Computed values

Cd$_4$SeS$_3$ (R3m, No. 160) by a calculation of effective masses (r2SCAN on HSE06's structure, without spin-orbit coupling) -> electron DOS mass 0.14 m₀, hole DOS mass 2.24 m₀, avg. m$_h$* 1.05 m₀, smallest splitting between the lowest and next conduction bands near the conduction band minimum 1.41 eV, lightest principal electron mass 0.15 m₀, effective electron mass m$_n$* in the direction of largest mass 0.15 m₀